Computed values

According to optPBE-vdW, Mg4SbPN6 [Cm, monoclinic] has an electron effective mass m* of 0.33 mₑ.